amorphous SiO2 surface bearing 4.1 OH groups per nm², reaction Ru(tmm)(CO)3 → Ru(tmm)(CO)2* + CO (Ru(tmm)(CO)3 = tricarbonyl(trimethylenemethane)ruthenium) at a full inhibitor layer of CF3COOH (bound by CF3COOH + OH* → C2O2F3* + H2O; 3.4 per nm²), less one molecule per cell,, surface cell area 1.45 nm², p = 10 Pa; transition-state theory on r2SCAN+rVV10 (remark: not checked against measurements; an unconfirmed saddle; one patch of a glass that a learned potential made; the slab has a lower form; with estimated vibrations); log10 of the prefactor of the reaction from the adsorbed state in s⁻¹ at 250 °C: 11.9; log10 of the surface reaction rate constant relative to the adsorbed state, k in s⁻¹, T = 250 °C: -6.2
amorphous HfO2 surface bearing 6.7 OH groups per nm², reaction APTES → Si(OEt)2(C3H8N)* + OEt* (with further changes of bonds; APTES = (3-aminopropyl)triethoxysilane), surface cell area 1.19 nm², p = 10 Pa; transition-state theory on r2SCAN+rVV10 (remark: this method missed its lab check on sticking probabilities; a lower path may exist; one patch of a glass that a learned potential made); log10 of the prefactor of the reaction from the adsorbed state in s⁻¹ at 250 °C: 10.7; log10 of the surface reaction rate constant relative to the adsorbed state, k in s⁻¹, T = 250 °C: 2.9